First-principles data

PET-OMat-S (machine-learned potential) run on ScV2B6 in P6/mmm finished: ΔHf = -0.77 eV atom⁻¹
DFT (r2SCAN) run on ZrTiSi2 in P21/m finished: ΔHf = -0.86 eV atom⁻¹
DFT-PBEsol run on BeMg4S5 in I-4m2 finished: ΔHf = -1.31 eV atom⁻¹
PET-OMat-S (machine-learned potential) run on Ta8Cu in I4/mmm finished: ΔHf = 0.04 eV atom⁻¹
hybrid DFT (HSE06) run on ZrNbV4 in F-43m (remark: doubtful: it includes the strain energy of another functional's geometry) finished: ΔHf = 0.03 eV atom⁻¹
DFT (r2SCAN) run on Pb4Se3S5 in Cm finished: ΔHf = -0.10 eV atom⁻¹
PET-OMat-S (machine-learned potential) run on MgHgSiGeAs4 in I-4 finished: ΔHf = -0.13 eV atom⁻¹
revTPSS run on MgTa2C in P63/mmc finished: ΔHf = -0.35 eV atom⁻¹
DFT-PBEsol run on In4Si3GeO14 in R-3m finished: ΔHf = -2.12 eV atom⁻¹
MS0 run on ScGaCO in P63mc finished: ΔHf = -1.48 eV atom⁻¹
DFT-PBEsol run on AgRhSe2 in R-3m finished: ΔHf = -0.20 eV atom⁻¹
DFT-PBEsol run on LiAuCl2 in I-42d finished: ΔHf = -0.84 eV atom⁻¹
RPA@r²SCAN run on RuPdAs in F-43m finished: ΔHf = -0.20 eV atom⁻¹
DFT (r2SCAN) run on Ba2La2AsP in Imma finished: ΔHf = -1.03 eV atom⁻¹
rVV10 run on Al2Sn4O11 in P-1 finished: ΔHf = -2.09 eV atom⁻¹
hybrid DFT (HSE06) run on Ba2CrSbO6 in Fm-3m finished: ΔHf = -2.35 eV atom⁻¹